Task: estimate the DFT (PBEsol) result for B diffusion along the coincidence interface between Rh (111) and the O-terminated (0001) face of α-quartz SiO2 (matched at 13:4 surface cells, rotated by 13.9°, SiO2 strained by -1.5% and -1.5%) (remark: the same calculation in r2SCAN missed its lab check; an idealized interface).
Answer: relative stability of substitutional B (energy above the lowest-energy B state there) 0.00 eV

Task: estimate the r²SCAN+rVV10 result for the band of the torsion of OH bonded to Si (the 3rd highest in wavenumber of 3 such; one mode per cell) at the reacting site after the step O-Mo(NMe2)3* → O-MoH(NMe2)2* + MeN=CH2 (earlier: Mo(NMe2)4 binds at O-H and loses NMe2 as HNMe2) on α-cristobalite SiO2(101) with 4.9 single silanols per nm² (1.6 nm² cell) (remark: such values missed their lab check in r2SCAN+rVV10; the product may have lower forms).
Answer: harmonic frequency 500 cm-1 and harmonic freq. (deuterated, H → D) 360 cm-1

Q: What does LDA on r²SCAN+rVV10 geometries give for a shorted thin-film capacitor of wurtzite-structured Ga0.67Sc0.33N(0001) with N-terminated VN(111) as top and bottom electrodes (8 cation planes thick, ordered alloy with zigzag chains of the rarer cation, rock-salt VN strained to fit the film, abrupt single-domain model) (remark: not checked against measurements; an electrode reconstructed)?
A: The normal component of the electric field within the film (negative if directed against the polarisation) is -1.8 MV/cm.

Task: estimate the RPBE//rev-vdW-DF2 result for CH2 adsorbed on CH2CHCHCH2-precovered Mo(110) with 1.8 CH2CHCHCH2 per nm² (1.12 nm² cell) (remark: the same calculation in rev-vdW-DF2 missed its lab check on clean surfaces; the layer has a lower arrangement that the search missed).
Answer: reaction energy of formation from gaseous CH4 and gaseous H2 0.75 eV and ΔE_ads relative to the clean surface (positive = weaker adsorption) 0.04 eV